{"formula": "SiCl2F2 adsorbed on Co/Si-terminated CoSi2(110)", "xc": "rev-vdW-DF2", "F–Si bond length in the adsorbate [Å]": 1.58, "r_max(Si–Cl), adsorbate-internal bonds [Å]": 2.03}